Simulation summary

clean (111) facet of Cu, reaction [C5H3N]H* + RuO4 → [C5H3N]ORuO2(OH)* at a full inhibitor layer of pyridine (bound by pyridine → C5H4N* + ½ H2; 4.7 per nm²), 1.48 nm² cell, gas at 10 Pa
functional: transition-state theory on rev-vdW-DF2//r²SCAN+rVV10
remark: not checked against measurements; with estimated vibrations
log10(net TOF / s⁻¹) at 150 °C, without competing reactions: 0.6
log10(net TOF / s⁻¹) at 250 °C, without competing reactions: 2.6
log10(net TOF / s⁻¹) at 350 °C, without competing reactions: 2.2

initially bare Si(100), with buckled dimers (p(2×2)), after adsorbing 10.2 Br per nm², 1.18 nm² cell
functional: rev-vdW-DF2//r²SCAN+rVV10
remark: a rebuilt layer, which a real surface needn't reach; r2SCAN+rVV10 missed its lab check on level shifts
vacuum level offset between the modified and unmodified surfaces (modified minus unmodified), referenced to the bulk-like region of the slab: 0.54 eV

bare Mo(110), C atom (in C4H10AlO; bonded to H, O and 2 C) of reacted AlMe2(OiPr) (split into C4H10AlO (on Mo) and CH3 (on Mo)), coverage 0.89 per nm²
functional: RPBE ΔSCF on r²SCAN+rVV10 geometries
remark: its lab check passed, but had no case like this; other products may be lower
carbon 1s electron binding energy below the Fermi level after calibration against a single experimental peak: 286.65 eV

hexagonal lanthanum sesquioxide [P3̄m1], S_O, on the 1a site with 6 La + 6 O neighbours at a mean 2.94 Å
functional: r²SCAN
remark: this charge state isn't settled
Bader charge of the S atom in charge state +2: -0.24 e

β-trisilicon tetranitride, Cr_Si, charge 0, spin 1, about Cs symmetry, nucleus: N with 2 Si at 1.71 to 1.72 Å and 1 Cr at 1.84 Å, 1.84 Å from the atom with the most spin, mean of 2 alike
functional: DD-PBE0 on HSE06 geometries
isotropic part of the nitrogen-14 hyperfine tensor: -4.38 MHz
nitrogen-14 anisotropic hyperfine parameter (A∥ − a)/2: 1.02 MHz
C_Q(¹⁴N): -1.71 MHz
local spin population from Voronoi analysis: 0.021 electrons

indium gallium zinc oxide [P2/m], (Ga_Zn + Oᵢ) complex, Ga and Zn ordered in rows, charge 0, spin 1/2, about C1 symmetry, nucleus: Ga with 5 O at 1.88 to 1.92 Å, part of the defect, 1.88 Å from the atom with the most spin
functional: HSE06
remark: this charge is never the stable one; the isotropic part lacks core polarization
smallest-magnitude principal value of the ⁶⁹Ga hyperfine tensor: -101 MHz
intermediate-magnitude principal value of the ⁶⁹Ga hyperfine tensor: -106 MHz
largest-magnitude principal value of the ⁶⁹Ga hyperfine tensor: -110 MHz

the gas-phase dissociation Ru(C2H4)(CO) → Ru(C2H4) + CO
functional: PBE0-D3(BJ)//ωB97X-D3(BJ)
remark: not checked against measurements; a ground state's spin is unsure
bond dissociation energy at 0 K: 2.05 eV

titanium-doped Hf₀.₅Zr₀.₅O₂ in the polar Pca2_1 phase, Ti on 12.5% of cation sites, (001) film at +2% biaxial strain, one quasi-random Hf14Zr14Ti4O64 cell, single domain, axis 1 the long one and 3 along the polarization as counted from fluorite
functional: r²SCAN+rVV10
e33^clamped-ion: 0.57 C/m²
e33^int: -4.08 C/m²
elastic constant C33 without internal-strain relaxation: 427 GPa

AlMe2Cl adsorbed on bare Ir(111), coverage 0.98 per nm², intact
functional: rev-vdW-DF2
remark: the same calculation in r2SCAN+rVV10 missed its lab check; partly dissociated, with a bond stretched by over 18%
E_ad with ½ E([AlMe2Cl]2) as the gas-phase reference: -1.42 eV

zinc-blende indium monophosphide, Liᵢ, in the lowest form on its migration path
functional: HSE06
remark: the same calculation in r2SCAN missed its lab check
relaxation volume of the defect with charge +1, electron chemical potential at the VBM: 8.0 Å3
relaxation volume of the defect with charge +1, electron chemical potential at the CBM: 22.2 Å3

clean α-Al₂O₃(0001) slab, Cl atom (bonded to B) of intact adsorbed BCl3, coverage 0.73 per nm²
functional: HSE06 ΔSCF on r²SCAN+rVV10 geometries
remark: not checked against measurements; at best metastable, as a reacted form is lower; a bond of the surface opens
Cl 2p3/2 binding energy minus that of Cl bonded to B in gaseous BCl₃: -1.86 eV

clean (100) facet of TiN, ordered monolayer of the carboxylic acid C13H26O2 (R-COOH → RCOO* + ½ H2, R = dodecyl), 3.2 molecules per nm², 2 per cell
functional: optB88-vdW on rev-vdW-DF2 geometries
remark: this kind of calculation missed its lab check; such changes were mostly too negative; noisy by about 0.05 eV
change in work function after coating (Δφ): 0.24 eV

amorphous oxide of Ga and Zn in the atomic ratio 1:1, nearest metal to an H on metal at an O vacancy holding one H (charge +1)
functional: LAK ΔSCF on r²SCAN geometries
remark: not checked against measurements; a learned potential made the glass; some sites include a lasting rearrangement of the glass
dispersion (1 s.d.) of zinc 2p core-level shifts among the 4 such sites occupied by zinc: 0.14 eV

free pair of neutral manganese and krypton atoms, lowest electronic state found, classical scattering by the repulsive part of the potential, Mn striking Kr at rest, by laboratory energy
functional: scalar-relativistic r²SCAN
remark: not checked against measurements
nuclear stopping cross section at 166 eV: 313 eV Å²
nuclear stopping cross section at 497 eV: 574 eV Å²
nuclear stopping cross section at 1656 eV: 1020 eV Å²
nuclear stopping cross section at 4967 eV: 1510 eV Å²

diamond (carbon), Nᵢ
functional: r²SCAN with HSE06 band edges
remark: a lower state may be missing; such peaks were too low in GaN
luminescence peak if a centre of charge -1 captures a hole radiatively: 3.99 eV

metallic silver [Fm3̄m], pair of substitutional In and Pt atoms on the Ag sublattice, 108-site supercell, 5.03 Å apart, on lattice sites 5.03 Å apart, sharing 2 host neighbours
functional: r²SCAN
remark: this method missed its lab check on indium's pairs in Cu and Ag; may not be converged with the k-mesh
E_bind (> 0 attractive, < 0 repulsive): -0.010 eV

gas-phase abstraction Ta((CH3)3CN)(N(CH3)2)3 + H → Ta((CH3)3CN)(CH3NCH2)(N(CH3)2)2 + H2
functional: PW6B95-D3(BJ)//ωB97X-D3(BJ)
remark: the same calculation in ωB97M-V missed its lab check on transition metals' reaction enthalpies
molar reaction enthalpy Δ_rH at T = 298 K: -63.7 kJ/mol

Si at the (101̄2)[12̄10] symmetric tilt grain boundary of hcp Ru, one solute atom per 0.69 nm²
functional: r²SCAN
remark: only its sign was checked against measurements
ΔW_sep per solute atom (Rice-Wang), solute at the most stable site of either fracture surface, negative for embrittlement: -0.59 eV
ΔW_sep per unit area with the solute on its preferred fracture surface, at the most stable site: -0.14 J m⁻²

Ge(111) surface with every top-layer Ge atom singly H-terminated, reaction Ge-H* + HfCl4 → Ge-HfCl3* + HCl (ligand exchange on a hydrogen-ended surface), 1.25 nm² cell
functional: transition-state theory on ωB97M-V//r²SCAN+rVV10
remark: not checked against measurements
log10 of the rate coefficient in s⁻¹ for crossing the barrier out of the adsorbed state at 300 °C: -4.1
log10 of the rate coefficient in s⁻¹ for crossing the barrier out of the adsorbed state at 400 °C: -1.6

free pair of neutral zinc and niobium atoms, lowest electronic state found, the interaction energy over the bare nuclei's repulsion
functional: scalar-relativistic r²SCAN
remark: not checked against measurements
screening function at an interatomic distance of 1.3 Å: 0.00264
screening function at an interatomic distance of 1.4 Å: 0.00189
screening function at an interatomic distance of 1.5 Å: 0.00135
screening function at an interatomic distance of 1.6 Å: 0.000951
screening function at an interatomic distance of 1.8 Å: 0.000448
screening function at an interatomic distance of 2 Å: 0.000172

aqueous oxidation of the Si-Si bond of Si(BH3⁻)(SiH3)(OH)-SiH3 (a cluster model of silicon with boron) by H2O2, 3 further explicit waters, etchant at 1 mol/L, one-step oxidation
functional: r²SCAN-D4/SMD//B3LYP-D4
remark: this method missed its lab check
ΔG‡ at 25 °C (maximum rise in G from the reactants or any prior minimum): 70.8 kJ/mol
log10 k (Eyring, per bond, k in s⁻¹, 25 °C, 1 M etchant): 0.4

reaction of HF with GeF₃–SnH₃ (model compound for GeSn) that cleaves the Ge–Sn linkage in aqueous solution, 3 further explicit waters, etchant at 1 mol/L, associative path
functional: ωB97M-V/SMD//B3LYP-D4
remark: this method missed its lab check; no saddle was found, so a constrained structure stands in for it
electronic energy of the first saddle point (Ge–O bond formation) measured from the separated reactants: -14.3 kJ/mol

alpha-quartz SiO2 [P3221], P on Si's site next to interstitial F, charge +1, spin 1/2, about C1 symmetry, nucleus: O with 2 Si at 1.63 to 1.65 Å, 2.18 Å from the atom with the most spin
functional: HSE06
remark: HSE06, which gave the structure, may spread the hole too far
¹⁷O HFC principal value A_ii (lowest in magnitude): -33.5 MHz
¹⁷O A-tensor eigenvalue of intermediate magnitude: -34.1 MHz
¹⁷O HFC principal value A_ii (greatest in magnitude): -129 MHz
core-polarization contribution to the ¹⁷O isotropic hyperfine coupling constant: 25.7 MHz

bare (110) face of NiAl, surface Al atom (bonded to 6 Ni and 3 Al, and to O of the adsorbate; 0.1 Å above the adsorbate-free surface's top heavy atom) beside intact adsorbed COS, coverage 1.08 per nm²
functional: r²SCAN on r²SCAN+rVV10 geometries
remark: at best metastable, as a reacted form is lower
initial-state Bader charge of Al (no core hole): 1.90 e
q_Bader(Al) with the core hole (hole charge included): 0.66 e